{"compound": "first intermediate in the aqueous cleavage of the Si-O bond of Si(OH)2F-OSi(OH)3 (a cluster model of SiO2) by NH2OH (by its O)", "system": "3 further explicit waters, etchant at 1 mol/L, associative path; at this point: adduct", "method": "B3LYP-D4/C-PCM", "interatomic distance r(Si-O) for the bond to the departing group [Å]": 1.656}
{"compound": "first intermediate in the aqueous cleavage of the Si-O bond of Si(NHSiH3)2(OH)-OSiH3 (a cluster model of silicon oxynitride) by acid hydrolysis with H3O⁺", "system": "3 further explicit waters, etchant at 1 mol/L, associative path; at this point: adduct", "method": "B3LYP-D4/C-PCM", "interatomic distance r(Si-O) for the bond to the departing group [Å]": 1.654}
{"compound": "transition state for H2O + SiF(OSiH3)3 → HF + Si(OH)(OSiH3)3 in the gas phase", "system": "singlet path; second reactant: a molecular model of a fluoride; surface modeled: silica", "method": "ωB97X-D3(BJ)", "length of the forming Si–O bond [Å]": 1.80, "BO_Mayer(Si–O) of the forming bond": 0.83}
{"compound": "second intermediate in the aqueous cleavage of the Si-O bond of SiF3-OGe(OH)3 (a cluster model of SiGe's oxide) by HF with H3O⁺", "system": "3 further explicit waters, etchant at 1 mol/L, its parts already together, associative path; at this point: adduct", "method": "B3LYP-D4/C-PCM", "interatomic distance r(Si-O) for the bond to the departing group [Å]": 1.783}
{"compound": "the gas-phase protolysis SiH2Cl2 + CH3OH → SiH2ClOCH3 + HCl", "method": "ωB97X-D3(BJ)", "distance between the newly bonded Si and O atoms in the first product [Å]": 1.63, "first-product Mayer bond order for the newly created Si–O bond": 1.20, "Hirshfeld partial charge on the Si atom of the first product [e]": 0.41, "new H–Cl bond length in the second product [Å]": 1.28, "H–Cl Mayer bond order in the second product (new bond)": 0.99}
{"compound": "initial intermediate in aqueous-phase Si–O bond breaking by OH⁻ in the Si(OH)3–OSi(OH)3 cluster model of SiO2", "system": "6 further explicit waters, etchant at 1 mol/L, associative path; at this point: adduct", "method": "B3LYP-D4/C-PCM", "interatomic distance r(Si-O) for the bond to the departing group [Å]": 1.637}
{"compound": "second transition state for Si–O bond cleavage in SiF3-OSi(OH)3 (SiO2 cluster model) by H3PO4 in aqueous solution", "system": "3 further explicit waters, etchant at 1 mol/L, associative path; at this point: Si-O forms", "method": "B3LYP-D4/C-PCM", "interatomic distance r(Si-O) for the bond to the departing group [Å]": 1.661, "imaginary-mode frequency ν_i (magnitude) [cm-1]": 69, "length of the forming Si–O bond [Å]": 2.840, "∠(forming bond, bond to LG) [degrees]": 75}
{"compound": "the third intermediate in the aqueous cleavage of the Si-O bond of Si(OH)3-OAl(OH)2(H2O) (a cluster model of a silicate of Al) by HF", "system": "3 further explicit waters, etchant at 1 mol/L, associative path; at this point: adduct", "method": "B3LYP-D4/C-PCM", "interatomic distance r(Si-O) for the bond to the departing group [Å]": 1.717, "interatomic distance between Si and F in the new bond [Å]": 1.692, "∠(new bond, bond to LG) [degrees]": 91}
{"compound": "the first intermediate in the aqueous cleavage of the Si-O bond of SiF2-O in the ring SiF2O(SiH2O)2 (a cluster model of strained SiO2) by water", "system": "3 further explicit waters, in pure water, associative path; at this point: adduct", "method": "B3LYP-D4/C-PCM", "interatomic distance r(Si-O) for the bond to the departing group [Å]": 1.659}
{"compound": "fourth transition state in the aqueous cleavage of the Si-O bond of SiF3-OSi(OH)3 (a cluster model of SiO2) by HF", "system": "3 further explicit waters, etchant at 1 mol/L, associative path; at this point: Si-O breaks", "method": "B3LYP-D4/C-PCM", "interatomic distance r(Si-O) for the bond to the departing group [Å]": 3.106, "imaginary-mode frequency ν_i (magnitude) [cm-1]": 43}
{"compound": "third intermediate in the aqueous cleavage of the Si-O bond of SiF3-OSi(NH2)3 (a cluster model of silicon oxynitride) by water (helped by H3PO4)", "system": "3 further explicit waters, etchant at 1 mol/L, associative path; at this point: adduct", "method": "B3LYP-D4/C-PCM", "interatomic distance r(Si-O) for the bond to the departing group [Å]": 1.782}
{"compound": "Int2 (Si(OSiH3)2(OH)-OH + H3PO4, Si–O cleavage, SiO2 cluster model, aq.)", "system": "3 further explicit waters, etchant at 1 mol/L, associative path; at this point: adduct", "method": "B3LYP-D4/C-PCM", "interatomic distance r(Si-O) for the bond to the departing group [Å]": 1.924}
{"compound": "third transition state in the aqueous cleavage of the Si-O bond of Si(OH)F2-OSiH3 (a cluster model of SiO2) by water (helped by NH4⁺)", "system": "3 further explicit waters, etchant at 1 mol/L, associative path; at this point: H transfer", "method": "B3LYP-D4/C-PCM", "interatomic distance r(Si-O) for the bond to the departing group [Å]": 1.872, "imaginary-mode frequency ν_i (magnitude) [cm-1]": 395}
{"compound": "third transition state in the aqueous cleavage of the Si-O bond of Si(OSiH3)(OH)2-OSiH3 (a cluster model of SiO2) by water (helped by H2SO4)", "system": "3 further explicit waters, etchant at 1 mol/L, its parts already together, associative path; at this point: Si-O breaks and H transfer", "method": "B3LYP-D4/C-PCM", "interatomic distance r(Si-O) for the bond to the departing group [Å]": 2.287, "imaginary-mode frequency ν_i (magnitude) [cm-1]": 154}
{"compound": "first transition state in the aqueous cleavage of the Si-O bond of Si(OH)2-O in the ring Si(OH)2O(Si(OH)2O) (a cluster model of strained SiO2) by HF2⁻", "system": "3 further explicit waters, etchant at 1 mol/L, associative path; at this point: Si-F forms", "method": "B3LYP-D4/C-PCM", "interatomic distance r(Si-O) for the bond to the departing group [Å]": 1.680, "imaginary-mode frequency ν_i (magnitude) [cm-1]": 128, "length of the forming Si–F bond [Å]": 2.395, "∠(forming bond, bond to LG) [degrees]": 80}
{"compound": "intermediate of the gas-phase silylation Rh(C2H4)2(acac) + Si2H6 → Rh(C2H4)2(SiH3) + SiH3OC(CH3)(CHC(CH3)(O))", "system": "singlet, whose only reacting bonds are the old Rh-O and the new Rh-Si; acac: acetylacetonate", "method": "ωB97X-D3(BJ)", "silicon–oxygen distance for the bond that the reaction forms [Å]": 2.78, "MBO(Si–O) for the bond formed during the reaction": 0.00}
{"compound": "the intermediate in the aqueous cleavage of the Si-O bond of Si(CH(CH3)2)(OH)2-OSiH3 (a cluster model of a low-k film or a silane's monolayer) by OH⁻", "system": "3 further explicit waters, etchant at 1 mol/L, associative path; at this point: adduct", "method": "B3LYP-D4/C-PCM", "interatomic distance r(Si-O) for the bond to the departing group [Å]": 1.866}
{"compound": "intermediate for Si-O bond breaking in wet etching of SiO2 by aqueous OH⁻ (cluster model Si(OSiH3)2F-OSiH3)", "system": "3 further explicit waters, etchant at 1 mol/L, associative path; at this point: adduct", "method": "B3LYP-D4/C-PCM", "interatomic distance r(Si-O) for the bond to the departing group [Å]": 1.760}
{"compound": "third transition state in the aqueous cleavage of the Si-O bond of Si(OSiH3)3-OH (a cluster model of SiO2) by HF2⁻ with NH4⁺", "system": "3 further explicit waters, etchant at 1 mol/L, its parts already together, associative path; at this point: Si-O breaks", "method": "B3LYP-D4/C-PCM", "interatomic distance r(Si-O) for the bond to the departing group [Å]": 2.314, "imaginary-mode frequency ν_i (magnitude) [cm-1]": 119}
{"compound": "third transition state in the aqueous cleavage of the Si-O bond of Si(OSiH3)2(NH2)-OSiH3 (a cluster model of silicon oxynitride) by H3PO4", "system": "3 further explicit waters, etchant at 1 mol/L, associative path; at this point: 3 H transfers", "method": "B3LYP-D4/C-PCM", "interatomic distance r(Si-O) for the bond to the departing group [Å]": 1.714, "imaginary-mode frequency ν_i (magnitude) [cm-1]": 491}
{"compound": "second transition state in the aqueous cleavage of the Si-O bond of Si(OH)3-OGa(OH)2(H2O) (a cluster model of a silicate of Ga) by water", "system": "3 further explicit waters, in pure water, associative path; at this point: H transfer", "method": "B3LYP-D4/C-PCM", "interatomic distance r(Si-O) for the bond to the departing group [Å]": 1.847, "imaginary-mode frequency ν_i (magnitude) [cm-1]": 328}
{"compound": "second transition state in the aqueous cleavage of the Si-O bond of SiF3-OSi(NH2)3 (a cluster model of silicon oxynitride) by OH⁻", "system": "3 further explicit waters, etchant at 1 mol/L, associative path; at this point: 2 H transfers", "method": "B3LYP-D4/C-PCM", "interatomic distance r(Si-O) for the bond to the departing group [Å]": 1.628, "imaginary-mode frequency ν_i (magnitude) [cm-1]": 512}
{"compound": "fourth transition state in the aqueous cleavage of the Si-O bond of SiF3-OSi(OH)3 (a cluster model of SiO2) by acid hydrolysis with H3O⁺", "system": "3 further explicit waters, etchant at 1 mol/L, associative path; at this point: Si-O breaks", "method": "B3LYP-D4/C-PCM", "interatomic distance r(Si-O) for the bond to the departing group [Å]": 2.487, "imaginary-mode frequency ν_i (magnitude) [cm-1]": 36}
{"compound": "the first intermediate in the aqueous cleavage of the Si-O bond of SiH(OH)2-OSiH3 (a cluster model of hydrogen silsesquioxane) by HF with H3O⁺", "system": "3 further explicit waters, etchant at 1 mol/L, its parts already together, associative path; at this point: adduct", "method": "B3LYP-D4/C-PCM", "interatomic distance r(Si-O) for the bond to the departing group [Å]": 1.783, "interatomic distance between Si and F in the new bond [Å]": 1.734, "∠(new bond, bond to LG) [degrees]": 177}